At the HSE06 with spin-orbit coupling level, Al2CTe (I-42d) shows an E_g,dir − E_g (HSE06+SOC) of 0.00 eV and a HSE06 band gap reduction due to spin-orbit coupling of 0.13 eV.